According to rev-vdW-DF2, substrate-free 1L 2H-MoSe<sub>2</sub> with one Cl adatom (remark: not checked against measurements) has an E<sub>f</sub>(q = 0), Cl<sub>2</sub> gas reference of 0.26 eV.
At the r2SCAN+rVV10 level, a free-standing (112) film of 8 cation layers cut from tetragonal (P42/nmc) HfO2 (indexed on a 3.6 × 3.6 × 5.2 Å cell, at +1.5% biaxial strain, bare) (remark: not checked against measurements; it may have no barrier to the lower form; only metastable) shows an interlayer spacing between cation layers 1 and 2 (numbered from the surface with the higher vacuum level) of 1.631 Å, an interlayer spacing between cation layers 2 and 3 (numbered from the surface with the higher vacuum level) of 1.806 Å, an interlayer spacing between cation layers 3 and 4 (numbered from the surface with the higher vacuum level) of 1.728 Å, an interlayer spacing between cation layers 4 and 5 (numbered from the surface with the higher vacuum level) of 1.782 Å, an interlayer spacing between cation layers 5 and 6 (numbered from the surface with the higher vacuum level) of 1.731 Å and an interlayer spacing between cation layers 6 and 7 (numbered from the surface with the higher vacuum level) of 1.933 Å.
At the transition-state theory on rev-vdW-DF2//r2SCAN+rVV10 level, tetrakis(dimethylamido)molybdenum adsorbed on a full inhibitor layer of aniline (bound by aniline → C6H6N* + ½ H2; 2.0 per nm²) on bare W(110) (1.48 nm² cell, gas at 10 Pa) (remark: not checked against measurements; with estimated vibrations) shows a log10 of the equilibrium fractional coverage by the intact molecule at 250 °C, ignoring reactions of -7.6.
According to r2SCAN, a Ga atom (bonded to 4 O; to 5 O without the defect; 3.88 Å from the defect) at interstitial H (charge -1; as H on metal; nearest metals Zn at 1.7 Å, Zn at 1.8 Å, In at 2.2 Å, Zn at 2.5 Å and In at 3.2 Å) in am-InGaZnO<sub>4</sub> (remark: not checked against measurements; a learned potential made the glass; usually not the lowest form at this charge; without the cell's charged background, about 0.2 eV higher per unit of positive charge; with the core hole its sign may differ) has a Ga 1s binding energy shift in the initial-state approximation, relative to the Ga mean in the pristine film of -0.04 eV and a Ga 1s binding energy shift in the initial-state approximation, relative to the same atom without the defect of -0.14 eV.
At the HSE06-D3(BJ)//r2SCAN+rVV10 level, the reaction N-Hf(NEtMe)3* + N2H4 → N-Hf(NEtMe)2(NHNH2)* + HNEtMe (co-reactant's ligand exchange; following N-H* + Hf(NEtMe)4 → N-Hf(NEtMe)3* + HNEtMe; the grafted Hf is bonded to one NH and one NH2 of the surface) on β-Si<sub>3</sub>N<sub>4</sub>(0001), surface coverage 6.0 NH<sub>2</sub> nm⁻² and 6.0 NH nm⁻² (slab model with a 1.50 nm² lateral cell) (remark: r2SCAN+rVV10 missed its lab check on barriers; a higher saddle may lie on the way) shows an activation barrier relative to the adsorbed state of 1.10 eV, a ΔE<sub>TS</sub> with reactants at infinite separation as reference of 0.30 eV and an energy barrier of the reverse surface reaction, from adsorbed products of 0.60 eV.
At the r2SCAN+rVV10 level, the reaction O-Hf(NEt2)3* → O-HfH(NEt2)2* + EtN=CHMe (β-hydride elimination; following O-H* + Hf(NEt2)4 → O-Hf(NEt2)3* + HNEt2; the grafted Hf is bonded to one O and one OH of the surface) on hydroxylated α-cristobalite SiO<sub>2</sub>(101) with 4.9 single silanols per nm² (slab model with a 1.63 nm² lateral cell) (remark: not checked against measurements) shows a reaction energy to separated products at the most favourable site found of 2.16 eV.
At the rev-vdW-DF2 level, the reaction Mo(cyclo[CCHCHCHCHCH])(C6H6)* → Mo(C6H6)* + cyclo[CCHCHCHCHCH]* on Si-terminated tetragonal MoSi2(112) (remark: this method puts whole depositions too far uphill) shows a reaction energy relative to isolated adsorbed species, without coadsorbate interactions of -1.55 eV.
At the rev-vdW-DF2 level, GeH<sub>4</sub> on p(2×2)-O/Ru(0001), 0.25 ML O in hcp hollows (coverage 0.99 per nm², reacted: split into GeH3 (on Ru) and H (on Ru), 1 Ge-H bond opened) shows a shortest Ge-Ru bond length between adsorbate and surface of 2.52 Å.
At the ωB97M-V//ωB97X-D3(BJ) level, the gas-phase dissociation TiCl(OH)3⁺ → Ti(OH)3 + Cl⁺ (remark: not checked against measurements) shows a 0 K dissociation energy of 6.55 eV.
According to r2SCAN+rVV10, polar orthorhombic (Pca21) ZrO<sub>2</sub> with Be on 3.12% of the cation sites and compensating vacancies on 1.56% of the O sites (film orientation (111), -2% biaxial strain, Zr<sub>31</sub>BeO<sub>63</sub> simulation cell, one quasi-random structure) has a mass density ρ of 6.030 g/cm3 and an effective polar-mode frequency of 319 1/cm.
At the ωB97M-V//ωB97X-D3(BJ) level, gaseous BH(OH2) (name: aquahydridoboron) (remark: a structure keeps a stray imaginary mode) shows a B 2p AO contribution to the ionized MO (vertical ionization) of 48 %, a B 2s AO contribution to the ionized MO (vertical ionization) of 37 %, a H 1s AO contribution to the ionized MO (vertical ionization) of 8 %, a weight of the vertical-ionisation hole orbital outside the span of the occupied free-atom shells of 6 % and a root-mean-square (RMS) radius of the orbital from which the electron is removed in vertical ionization of 1.4 Å.
According to r2SCAN+rVV10, thiophene adsorbed on bare Si(100), with buckled dimers (p(2×2)) (undissociated, 0.85 molecules/nm²) has a deformation energy of the surface of 1.60 eV, an adsorbate contribution to the deformation energy of 6.75 eV, a ΔE<sub>int</sub> of the deformed adsorbate and slab of -10.78 eV and a non-local van der Waals contribution to the adsorption energy of -0.35 eV.
According to PBE0-D3(BJ)/SMD//B3LYP-D4 with 12 explicit outer waters, the half-cell reaction [Pd(OH)<sub>5</sub>(H<sub>2</sub>O)]⁻ + 2 H⁺ + 2 e⁻ ⇌ [Pd(OH)<sub>3</sub>(H<sub>2</sub>O)]⁻ + 2 H<sub>2</sub>O (aqueous) (remark: the method's mean absolute error on like measurements is 0.19 V) has a standard reduction potential on the SHE scale of 1.45 V.
According to r2SCAN+rVV10, atomic Cl adsorbed on GaAs(100)-(2×2), ending in As-S pairs (coverage 0.78 per nm²) has a net Bader charge of the adsorbate of -0.50 e, a ΔE<sub>vac</sub> on adsorption of 0.18 eV and a magnitude of the net Hirshfeld spin moment on the adsorbate of 0.11 μ_B.
According to scalar-relativistic r2SCAN, the isolated neutral Ni–Pt diatomic system (head-on impact, CM-frame energies, lowest electronic state obtained) (remark: not checked against measurements) has a r<sub>min</sub>(E = 300 eV) of 0.868 Å, a r<sub>min</sub>(E = 1000 eV) of 0.654 Å and a r<sub>min</sub>(E = 3000 eV) of 0.4801 Å.
At the ωB97M-V//ωB97X-D3(BJ) level, the unimolecular dissociation pathway Mo(PF<sub>3</sub>)<sub>3</sub>⁻ → PF<sub>3</sub>⁻ + Mo(PF<sub>3</sub>)<sub>2</sub> in vacuum (remark: not checked against measurements; a ground state's spin is unsure) shows a 0 K dissociation energy of 4.55 eV.